anatase TiO2 with 1 Sc for Ti and 1 interstitial H in 16 formula units, lowest arrangement found, stress-free
functional: r²SCAN+rVV10
remark: this method missed its lab check; the rutile cell can't hold a distortion that may lower it; these methods wrongly put other TiO2 phases below rutile
total energy with respect to the rutile phase: 6.6 meV per formula unit

amorphous In-Ga-Zn-O (In:Ga:Zn = 1:2:1), Zn atom (bonded to 5 O at 1.94 to 2.44 Å), defect-free quenched configuration #1
functional: HSE06 on r²SCAN geometries
remark: such values missed their lab check; a learned potential made the glass
⁶⁷Zn C_Q: 20.1 MHz

isolated neutral C–Co atom pair, lowest state found, V(r)/(Z_1Z_2e²/4πε_0r)
functional: scalar-relativistic r²SCAN
remark: not checked against measurements
screening function χ at an internuclear separation of 0.35 Å: 0.138
screening function χ at an internuclear separation of 0.4 Å: 0.113
screening function χ at an internuclear separation of 0.45 Å: 0.0917
screening function χ at an internuclear separation of 0.5 Å: 0.0738

monoclinic HfO2 (P21/c), manganese-for-hafnium substitution (Mn(Hf)), charge +1, spin 2, about C1 symmetry, nucleus: O with 1 Mn at 1.84 Å and 2 Hf at 2.09 to 2.15 Å, 1.84 Å from the atom with the most spin
functional: DFT-HSE06
remark: the ground state is unsure
smallest-magnitude principal value of the ¹⁷O hyperfine tensor: -1.93 MHz
principal component of A(¹⁷O) with the second-largest magnitude: -3.74 MHz
¹⁷O HFC principal value A_ii (greatest in magnitude): 8.28 MHz
core-polarization contribution to the ¹⁷O isotropic hyperfine coupling constant: 0.20 MHz

gaseous HfBr, name: hafnium monobromide
functional: ωB97X-D3(BJ)
Hirshfeld atomic charge of Hf: 0.18 e
Hirshfeld atomic charge of Br: -0.18 e
Hf Hirshfeld spin population: 1.00
Br Hirshfeld spin population: 0.00

reaction Hdmap* → dmap* + H* on Al/Ni-terminated NiAl(110), Hdmap: 1-dimethylamino-2-propanol, dmap: 1-dimethylamino-2-propoxide
functional: harmonic transition-state theory on r²SCAN+rVV10//rev-vdW-DF2
remark: the same calculation in rev-vdW-DF2 missed its lab check on barriers
log10 of the rate constant of the forward reaction in s⁻¹ at 200 °C: 10.3
log10 of the rate constant of the forward reaction in s⁻¹ at 300 °C: 10.6
log10 of the rate constant of the forward reaction in s⁻¹ at 400 °C: 10.8
common logarithm of the rate constant of the back reaction in s⁻¹ per site, at 300 °C and unit coverages: 2.6
log10 of the fraction of gas-phase collisions with the surface that lead to reaction at 300 °C: 0.0

otherwise clean (10-10)-oriented GaN surface, reaction CH3* + H* → CH4(g) (recombinative desorption) at two bonded surface atoms (Al-CH3 and N-H), 1.32 nm² surface cell
functional: ωB97M-V//r²SCAN+rVV10
remark: r2SCAN+rVV10 missed its lab check on barriers
ΔE‡: 2.12 eV

amorphous SiO2 with 4.1 OH per nm², C atom (in C6H16HfN2; bonded to 3 H and N; one of 2 alike) of the adsorbed product of the step O-H* + O-Hf(NEtMe)3* → (O)2Hf(NEtMe)2* + HNEtMe (earlier: Hf(NEtMe)4 binds at O-H and loses NEtMe as HNEtMe), coverage 0.69 per nm²
functional: HSE06 ΔSCF on r²SCAN+rVV10 geometries
remark: its lab check passed, but had no case like this; one small patch, and a learned potential made the glass; the surface is metastable, as it has a lower form; the product may have lower forms
C 1s XPS peak position on a binding-energy scale zeroed at the adsorbate-free surface's vacuum level and calibrated with one measured line: 290.97 eV

gaseous SiF4, name: silicon tetrafluoride
functional: ωB97M-V//ωB97X-D3(BJ)
remark: not checked against measurements; the ion is at best metastable
anion vertical detachment energy: 2.18 eV

bare (111) face of copper, reaction RuO4 → RuO4* (between the inhibitors) at a full inhibitor layer of butylphosphonic acid (bound by BuPO3H2 → PC4H10O3* + ½ H2; 5.4 per nm²), less one molecule per cell,, A = 1.48 nm², P = 10 Pa
functional: transition-state theory on rev-vdW-DF2//r²SCAN+rVV10
remark: not checked against measurements; from a constrained structure, not a true saddle; the adsorbed precursor is ionized, so this holds only at about one per cell; the inhibitors move aside, over an unknown barrier; the reference layer relaxed to a lower form; the top may be a constrained point on the way into the layer; with estimated vibrations
log10 of the net rate per site in s⁻¹ at 150 °C, for this reaction in the absence of competing ones: -3.6
log10 of the net rate per site in s⁻¹ at 250 °C, for this reaction in the absence of competing ones: -4.1
log10 of the net rate per site in s⁻¹ at 350 °C, for this reaction in the absence of competing ones: -5.4

β-Si3N4(0001) surface terminated with 6.0 OH nm⁻² and 6.0 NH nm⁻², aniline adsorbed, 1.50 nm² supercell
functional: r²SCAN+rVV10
remark: the slab has a lower form
shortest distance from the molecule's H to the surface's O: 2.05 Å
sum of the Bader net atomic charges over the adsorbed molecule: 0.04 e

interstitial H in amorphous InGaZnO4 of low density (5.53 g/cm³), mean over 5 sites with 2 In + 1 Zn around the hydroxyl's O, Fermi level at the conduction band minimum, against ½H2
functional: DFT-HSE06
remark: a learned potential made the glass; not checked against measurements
energy of formation for charge state +1: -0.58 eV

Pca21-phase ZrO2 with Ge on 6.25% of cation sites, the Ge dopants taking adjacent cation planes normal to the polar phase's c axis in succession, σ = 0, Zr30Ge2O64 supercell
functional: r²SCAN+rVV10
remark: not checked against measurements
lattice parameter a: 5.295 Å
cell length b: 5.051 Å
lattice constant c: 5.068 Å

H2 adsorbed on Si(100)-(2×1), with one Cl on each dimer atom, coverage 0.85 per nm², intact
functional: r²SCAN+rVV10
remark: not checked against measurements
E_ad (negative values indicate attraction to the surface): -0.04 eV

gaseous SiH2(PMe3)⁻, doublet, in loosely held pieces, anion of: dihydrido(trimethylphosphine)silicon
functional: ωB97X-D3(BJ)
remark: the ion is at best metastable
shortest Si–H distance: 1.544 Å
r(Si-P): 4.670 Å

the aqueous cleavage of the Si-N bond of Si(CH3)(NH2)2-NHSiH3 (a cluster model of SiCN) by HF, 3 further explicit waters, etchant at 1 mol/L, associative path
functional: ωB97M-V/SMD//B3LYP-D4
remark: this method missed its lab check; the change with temperature is unreliable; probably overstates the barrier, as another protonated group would leave first; ωB97M-V's Si-N barriers are far below those from measured etch rates
maximum Gibbs energy rise from the reactants or any on- or off-path minimum to a later transition state at 80 °C: 66.5 kJ mol⁻¹
base-10 logarithm of the per-bond Eyring rate in s⁻¹ at 80 °C and an etchant concentration of 1 mol L⁻¹: 3.0

cubic Al3Sc (Pm-3m), free-standing (110) slab, 0.43 nm thick,, 3-layer slab, Al-terminated on both sides
functional: RPBE on rescaled r²SCAN geometries
remark: functionals differ widely on its moments
largest local magnetic moment on any atom: 0.08 Bohr magnetons
lowest signed atom-resolved magnetic moment (positive along the largest moment): 0.00 Bohr magnetons
net magnetic moment per 6-atom cell (sum of atomic moments): 0.08 Bohr magnetons

amorphous In2O3, reaction In-O + H2O → In-OH + H-O of one molecule with one In-O bond, at one 2.23 Å bond picked as typical, with the attacked In bonded to 6 O, and the leaving O to 4 In at angles of 101°, 103° and 114° to the bond
functional: r²SCAN on r²SCAN+rVV10 geometries
remark: the same calculation in r2SCAN+rVV10 missed its lab check on reaction energies; a learned potential made the glass; other bonds change too; the search is unsure in glasses with a metal; includes a lasting rearrangement of the glass
net reaction energy E_rxn (reference: molecule in vacuum and empty glass matrix, negative values favorable): 0.69 eV

Mo-doped In2O3 (Ia-3, 6.25% of In sites substituted, 1.9×10²¹ cm⁻³), ordered neutral dopants, site CN = 6 (O neighbors), undoped-host lattice (r2SCAN), site sym. -3, w/o SOC
functional: HSE06 on r²SCAN geometries
remark: not checked against measurements; another form is close in energy, and other methods may prefer it; one dopant per cell can't show mixed charge states
number of free carriers per dopant atom in the host bands: 0.00

adsorbed SiH4 on hydroxylated anatase-TiO2(001), 4.7 terminal OH/nm², coverage 0.78 × 10¹⁴ cm⁻², molecular state
functional: r²SCAN+rVV10
remark: the real surface's reconstruction is left out
deformation energy of the surface: 0.00 eV
adsorbate contribution to the deformation energy: 0.00 eV
adsorbate-surface interaction energy E_int at the adsorbed geometry: -0.26 eV
E_ads,nl (nonlocal dispersion part of the adsorption energy): -0.15 eV
zero-point energy change upon adsorption (ΔZPE): 0.04 eV
highest normal-mode wavenumber of the adsorbate in the harmonic approximation: 2252 cm⁻¹

Cu segregant at the N-terminated Rh(111)/TiN(111) coincidence interface, 1.00 nm² of interface per solute atom, surface cell ratio 16:13, relative rotation 13.9°, residual TiN strain -0.4% / -0.4%
functional: RPBE
remark: not checked against measurements; an idealized interface, with no sites tried inside the TiN
energy change on moving the solute from a substitutional site in bulk Rh to the most stable segregation site: -0.46 eV

gaseous Hf(NEtMe)2⁻, doublet, anion of: bis(ethylmethylamido)hafnium
functional: ωB97X-D3(BJ)
remark: more diffuse functions might bind the anion more
energy of zero-point vibrations: 5.958 eV

wurtzite GaN, nitrogen–gallium divacancy (V(N)–V(Ga)), charge +3, spin 3/2, about Cs symmetry, nucleus: Ga with 4 N at 1.93 to 1.94 Å, 1.94 Å from the atom with the most spin, mean of 2 alike, the lower in isotropic coupling's size of 2 such
functional: DFT-HSE06
remark: a state with opposed spins is lower; the ground state is unsure
integrated spin magnetization in the atom's Voronoi volume: -0.001 electrons
net s-electron spin within the atom's projector augmented-wave sphere: -0.006 electrons
l = 1 component of the spin population in the atom's PAW sphere: -0.009 electrons
d-projected spin magnetization within the atom's PAW sphere: 0.010 electrons

interstitial H near the a-Al2O3/a-InGaZn4O7 interface, 4.4 Å from interface 2 in a-InGaZn4O7, bonded to 1 O for q = +1 and to 1 In + 1 Zn for q = -1
functional: DFT-HSE06
remark: one site in one model; shallow levels aren't counted
charge state stable throughout the band gap of amorphous InGaZn4O7: 1 e

amorphous In-Ga-Zn-O (In:Ga:Zn = 5:1:6), O atom (neighbours Zn at 1.91 Å (which has 4 O), Zn at 1.95 Å (4 O), Zn at 1.96 Å (5 O), Zn at 2.34 Å (5 O)), defect-free quenched configuration #1
functional: HSE06 ΔSCF on r²SCAN geometries
remark: not checked against measurements; a learned potential made the glass
O 1s XPS binding energy shift vs. the mean over O atoms in the defect-free film: -0.52 eV

TiN(111), with a full layer of NH in the places of the next N, etch step *NH + HCl(g) → Cl (held as an anion, near the surface but with no covalent bond to it) + *NH-H (HCl splitting its H-Cl bond), 0.93 nm² surface cell
functional: RPBE//r²SCAN+rVV10
remark: not checked against measurements
reactant adsorption energy before reaction (negative means binding): 0.02 eV
E(product) − E(separated reactants): -0.29 eV

an O vacancy in amorphous In-Ga-Zn oxide (In:Ga:Zn = 1:3:6)
functional: HISS
remark: a learned potential made the glass; leaves out levels buried in the valence band; some of its traps are shallow in r2SCAN, and may ionise in a larger cell
standard deviation over sites of the occupied Kohn-Sham defect level, charge 0: 0.53 eV

Al(N(CH3)2)3* + Ti(CH3)Cl3* → Al(N(CH3)2)3Cl* + Ti(CH3)Cl2* on the Al-terminated γ-TiAl(110) surface
functional: harmonic transition-state theory on optB88-vdW//rev-vdW-DF2
remark: the same calculation in rev-vdW-DF2 missed its lab check on barriers
log10 of the forward rate coefficient in s⁻¹ per surface site at 200 °C, for unit coverages of the reactants: 1.6
log10 of the forward rate coefficient in s⁻¹ per surface site at 300 °C, for unit coverages of the reactants: 3.6
log10 of the forward rate coefficient in s⁻¹ per surface site at 400 °C, for unit coverages of the reactants: 5.1
common logarithm of the rate constant of the back reaction in s⁻¹ per site, at 300 °C and unit coverages: 6.9

adsorbate-free monoclinic WO3(001) surface, ordered monolayer of the carboxylic acid C9H18O2 (R-COOH → RCOO* + H*, R = octyl, H* on a surface anion), molecules packed at 3.69 per nm², 2 to a cell
functional: optB88-vdW on rev-vdW-DF2 geometries
remark: not checked against measurements; protons moved, so the layer isn't quite the equation's product
average reaction energy per adsorbate (uncoated surface and gas as reference, negative = favourable): -2.26 eV

the reaction AlH3(N(CH3)3)* → AlH3* + N(CH3)3* on Al/Ir-terminated IrAl(110)
functional: harmonic transition-state theory on rev-vdW-DF2
remark: this method missed its lab check on barriers; it probably has a faster way to split
log10 of the rate constant of the forward reaction in s⁻¹ at 200 °C: 4.6
log10 of the rate constant of the forward reaction in s⁻¹ at 300 °C: 6.2
log10 of the rate constant of the forward reaction in s⁻¹ at 400 °C: 7.3
log10 of the fraction of gas-phase collisions with the surface that lead to reaction at 300 °C: 0.0

initially bare (110) surface of rutile SnO2 after exchanging 0.8 oxygen atoms per square nanometer for 2 chlorine atoms apiece, 1.29 nm² surface cell
functional: r²SCAN+rVV10
remark: from a provisional projection; sensitive to the slab's thickness
mean ICOHP of the intact Sn–O back bonds before modification, for surface Sn bonded to 1 Cl of the added atoms: -4.54 eV
⟨ICOHP⟩ of intact Sn–O backbonds, after modification, surface Sn with 1 added Cl: -4.61 eV

aqueous-phase oxidation of the germanium–silicon bond in Ge(SiH3)(OH)2-SiH3 (a model cluster for SiGe) using H2O2 as the oxidant along with NH3, +3 explicit H2O, [preassociated etchant] = 1 M, stepwise oxidation
functional: ωB97M-V/SMD//B3LYP-D4
remark: this method missed its lab check; ωB97M-V's barriers for Ge and SiGe are far above those from measured etch rates
ΔG‡ at 25 °C (maximum rise in G from the reactants or any prior minimum): 65.2 kJ mol⁻¹
log10 of the per-bond transition state theory rate in s⁻¹ at 25 °C with 1 M preformed etchant complex: 1.4